* rearranged form of amorphous HfO2 with F, then modified (added HF: 5.0 per nm²), recoil ejection of HF from the surface, recoil: 1.587 eV to whole HF, direction: outward normal, surface attachment: 1 F-Hf bond, depth of group's F below highest atom: 2.49 Å, cell: 1.19 nm², temperature: 0 K, one trajectory: r²SCAN molecular dynamics (remark: may be off, as the trajectory didn't conserve energy well; a learned potential made the glass) gain in potential energy (at 136.3 fs) 0.99 eV, gain in potential energy (at 166.3 fs) 1.05 eV